Crystal, Symmetry, Functional, Result
KCu2NbSe4, Ama2, HSE, calculated E_g 2.27 eV
YScAl3, Pmmn, r²SCAN, V/N 21.7 Å3/atom
Cs3As7, P21/m, r²SCAN+rVV10, magnetic moment per atom 0.00 μB per atom
TaNiBe2B2, Cmmm, r²SCAN, magnetic moment per atom 0.00 μB per atom
sodium manganese silicate, Pc, r²SCAN, V/N 13.0 Å3/atom
rubidium hexafluorobismuthate, R-3, PBE0, calculated direct gap E_g^dir 6.36 eV; calculated density 4.61 g cm⁻³
Ba2ZnSi3, P6/mmm, r²SCAN, ΔE_f -0.50 eV per atom
Cs2Ni3Se4, Fmmm, HSE, calculated E_g 1.95 eV